Calculations on an isolated neutral Cu–W atom pair (state: lowest found, energy reference: free atoms) with scalar-relativistic r2SCAN (remark: not checked against measurements; lacks spin-orbit coupling, which matters here) yield an interaction energy ΔE_int at 1 Å of 146.4 eV, an interaction energy ΔE_int at 1.1 Å of 89.37 eV, an interaction energy ΔE_int at 1.2 Å of 54.73 eV, an interaction energy ΔE_int at 1.3 Å of 33.55 eV, an interaction energy ΔE_int at 1.4 Å of 20.46 eV and an interaction energy ΔE_int at 1.5 Å of 12.24 eV.
With scalar-relativistic PBE0, we obtain for an isolated neutral Cl–Ga atom pair (state: lowest found, energy reference: free atoms) (remark: not checked against measurements) an interaction energy ΔE_int at 1.8 Å of -2.992 eV and an interaction energy ΔE_int at 2 Å of -4.458 eV.
With scalar-relativistic LDA, we obtain for an isolated pair of neutral Ti and Mo atoms (lowest electronic state found, relative to the separate atoms) (remark: not checked against measurements) an interaction energy ΔE_int at 2 Å of -5.107 eV.
With scalar-relativistic CCSD(T), we obtain for an isolated neutral He–Lu atom pair (state: lowest found, energy reference: free atoms) (remark: not checked against measurements) an interaction energy ΔE_int at 0.35 Å of 647.4 eV, an interaction energy ΔE_int at 0.4 Å of 456.9 eV, an interaction energy ΔE_int at 0.45 Å of 329.5 eV, an interaction energy ΔE_int at 0.5 Å of 241.5 eV, an interaction energy ΔE_int at 0.6 Å of 136.0 eV and an interaction energy ΔE_int at 0.7 Å of 81.69 eV.